Calculated properties

Compound, Case, Functional, Remark, Quadrupole coupling C_Q of ¹⁷O [MHz], Field-gradient asymmetry η
amorphous In-Ga-Zn oxide (In:Ga:Zn = 1:3:6), "O atom (bonded to 4 Zn; 2.82 Å from the defect) at an O vacancy with one H 3.7 Å away (charge -1; as H on metal; the missing O was bonded to 1 Ga and 3 Zn; the metals nearest to the vacant site are Ga at 1.3 Å, Ga at 1.7 Å, Zn at 2.3 Å, Zn at 3.3 Å and Zn at 3.4 Å)", DFT-r2SCAN, "such values missed their lab check; a learned potential made the glass; metals trap two of the electrons, and in HSE06 such forms are almost never as stable as charge +1", 1.67, 0.63